DFT results

W2NiPt3 (Pmm2, #25) / DFT-r2SCAN / bulk modulus K: 304 GPa
CaYSi2 (Amm2, #38) / DFT-r2SCAN / bulk modulus K: 74 GPa
Be3WN4 (I-42m, #121) / r²SCAN+rVV10 / bulk modulus K: 197 GPa
TeSe3 (P3_121, #152) / r²SCAN+rVV10 / bulk modulus K: 20 GPa
CoCu7Al6 (R-3m) / DFT-r2SCAN / bulk modulus K: 149 GPa
YHf2ZrN4 (P2_1/m, #11) / DFT-r2SCAN / bulk modulus K: 240 GPa
double perovskite LiBa2ReO6 / DFT-r2SCAN / bulk modulus K: 94 GPa
Rb3Zr2I7 (P2/m, #10) / r²SCAN+rVV10 / bulk modulus K: 18 GPa
TiCoGa (P-62m, #189) / DFT-r2SCAN / bulk modulus K: 156 GPa
actinium(III) iodide (P2_1/m, #11) / r²SCAN+rVV10 / bulk modulus K: 17 GPa
Ba5IrPtIn (Ima2, #46) / DFT-r2SCAN / bulk modulus K: 28 GPa
scheelite-type barium tungsten oxide / DFT-r2SCAN / bulk modulus K: 63 GPa; vs experiment: bulk modulus = 57 GPa
Cs3VTe4 (Pnma) / r²SCAN+rVV10 / bulk modulus K: 14 GPa
Li4CuGaSe4 (P2_1/m, #11) / DFT-r2SCAN / bulk modulus K: 35 GPa
Li4Cd3Ga (P-4m2, #115) / r²SCAN+rVV10 / bulk modulus K: 44 GPa
Al2BiAs (I-42d, #122) / r²SCAN+rVV10 / bulk modulus K: 60 GPa
LiCuAl2Ge4N8 (P1, #1) / DFT-r2SCAN / bulk modulus K: 180 GPa
ZnAlAsTe (Pmn2_1, #31) / DFT-r2SCAN / bulk modulus K: 61 GPa
IrBi2 (Pa-3, #205) / DFT-r2SCAN / bulk modulus K: 108 GPa
LaTiClF6 (P2_1/m, #11) / DFT-r2SCAN / bulk modulus K: 71 GPa
Pr2Co2Al (C2/c) / DFT-r2SCAN / bulk modulus K: 66 GPa
marokite (CaMn2O4) / r²SCAN+U / bulk modulus K: 127 GPa
KTi2Si4O12 (C2/m, #12) / DFT-r2SCAN / bulk modulus K: 75 GPa
Ni3Al4O9 (C2/m) / DFT-r2SCAN / bulk modulus K: 200 GPa